Co-Pd compound Co₃Pd₄ in No. 12
functional: r2SCAN
magnetization: 0.92 T
spin polarization at the Fermi level: -66 %